Calculated properties

At the r²SCAN level, BaCa2F7 [C2/m] shows an average Bader charge of Ba of 1.73 e, an average Bader charge of Ca of 1.70 e and an average Bader charge of F of -0.73 e. At the r²SCAN level, the Ca-Pt-Au compound Ca8Pt2Au [Cm] shows an average Bader charge of Ca of 1.13 e, an average Bader charge of Pt of -3.24 e and an average Bader charge of Au of -2.58 e. At the r2SCAN+U+rVV10 level, Li2SnVBr6 [R3] shows an average Bader charge of Li of 0.91 e, an average Bader charge of Sn of 1.20 e, an average Bader charge of V of 1.36 e and an average Bader charge of Br of -0.73 e. At the r2SCAN+rVV10 level, La8As3PSe4 [R-3m] shows an average Bader charge of La of 1.62 e, an average Bader charge of As of -1.78 e, an average Bader charge of P of -1.86 e and an average Bader charge of Se of -1.44 e. According to r²SCAN, BaP3 [C2/m] has an average Bader charge of Ba of 1.39 e and an average Bader charge of P of -0.46 e. According to r2SCAN+rVV10, cesium gold selenide (Cs3AuSe2) [R-3c] has an average Bader charge of Cs of 0.77 e, an average Bader charge of Au of -0.29 e and an average Bader charge of Se of -1.01 e. At the r2SCAN+rVV10 level, potassium yttrium beryllium telluride (KYBeTe3) [Cmcm] shows an average Bader charge of K of 0.81 e, an average Bader charge of Y of 1.86 e, an average Bader charge of Be of 1.52 e and an average Bader charge of Te of -1.40 e. At the r2SCAN+rVV10 level, barium strontium lanthanum telluride (Ba2Sr3LaTe6) [C2/m] shows an average Bader charge of Ba of 1.35 e, an average Bader charge of Sr of 1.46 e, an average Bader charge of La of 1.66 e and an average Bader charge of Te of -1.46 e. At the r2SCAN+rVV10 level, C14H18 [P2_1/c] shows an average Bader charge of C of -0.04 e and an average Bader charge of H of 0.03 e. According to r2SCAN+rVV10, strontium calcium bismuth nitride (SrCa2BiN) [P4/mmm] has an average Bader charge of Sr of 1.34 e, an average Bader charge of Ca of 1.39 e, an average Bader charge of Bi of -2.05 e and an average Bader charge of N of -2.06 e. According to r²SCAN, V4SiTe4S4 [F-43m] has an average Bader charge of V of 1.36 e, an average Bader charge of Si of 0.90 e, an average Bader charge of Te of -0.61 e and an average Bader charge of S of -0.97 e. At the r²SCAN level, platinum indium fluoride (PtInF6) [P-1] shows an average Bader charge of Pt of 1.73 e, an average Bader charge of In of 2.22 e and an average Bader charge of F of -0.66 e.